{"formula": "α-cristobalite SiO2(101) with 4.9 F per nm²", "case": "etch step (*O)3SiF + CF4(g) → (*O)2SiF2 + *OCF3 (CF4 breaking the Si-O back bond), 1.63 nm² cell", "xc": "HSE06-D3(BJ)//r2SCAN+rVV10 with a CCSD(T) cluster correction", "remark": "not checked against measurements", "adsorption energy before reaction (negative if bound) [eV]": -0.15, "reaction energy (from the separated reactants to the product) [eV]": 0.56}